| Crystal | Symmetry | Functional | Enthalpy of formation [eV/atom] | experimental value |
|---|---|---|---|---|
| Pb2HfReO6 | C2/m | r2SCAN | -2.07 | - |
| ZnSnWSe5 | P3m1 | r2SCAN+rVV10 | -0.38 | - |
| CsFe₄S₈ | P1 | r2SCAN | -0.49 | - |
| La₃ZrN₄ | C2/c | r2SCAN | -1.62 | - |
| Ta3N2 | I4/mmm | r2SCAN | -1.02 | - |
| TiV₄W₃ | P4̄m2 | r2SCAN | -0.02 | - |
| Th₂BeSi | Amm2 | r2SCAN | -0.41 | - |
| VTlH | Pmm2 | r2SCAN | -0.15 | - |
| Zr₃Se₅ | C2/m | r2SCAN+rVV10 | -1.60 | - |
| RuSiO4 | P21 | r2SCAN | -2.04 | - |
| SrGaS₃ | C2 | r2SCAN | -1.42 | - |
| Cu₄ZnMn₂O₈Te | C2/m | r2SCAN+U | -1.23 | - |
| NiCu6Sn | Pmmn | r2SCAN | -0.04 | - |
| Mn₃Au | Fm3̄m | r2SCAN | -0.17 | - |
| Ba₂VO₄ | I4/mmm | r2SCAN | -2.96 | - |
| Ge₂Te | Pmma | r2SCAN+rVV10 | 0.00 | - |
| RuInAs₂ | P2₁/c | r2SCAN+rVV10 | -0.32 | - |
| Cu2Hg2SnSe5 | Cc | r2SCAN+rVV10 | -0.29 | - |
| Ti₈Co₂ZnC₈ | I4/mmm | r2SCAN | -0.79 | - |
| Sr3BiN | Pm-3m | r2SCAN | -1.07 | - |
| LiAl₂PN₄ | I4̄2m | r2SCAN | -1.29 | - |
| Ag₂ZnIn | Pmmn | r2SCAN+rVV10 | -0.03 | - |
| YVCo3 | I-4m2 | r2SCAN | 0.03 | - |
| VCu | P4/mmm | r2SCAN | 0.03 | - |
| Au₂InSn₂Si₃ | P3m1 | r2SCAN | 0.09 | - |
| BiMnF₆ | P1̄ | r2SCAN+U+rVV10 | -2.70 | - |
| CoBr2 | Pna21 | r2SCAN+rVV10 | -0.59 | CoBr2 (C6, P-3m1): formation enthalpy -220.9 kJ/mol (298 K) |
| SrCdAlF₇ | P2₁/c | r2SCAN | -3.56 | - |
| LaSnTaO6 | Pna21 | r2SCAN+rVV10 | -3.02 | - |
| Ba₂NiIrO₆ | R3̄m | r2SCAN | -1.91 | - |
| Sc₂VN₃ | P3̄m1 | r2SCAN | -1.87 | - |
| foordite (tin niobate) | - | r2SCAN | -2.59 | - |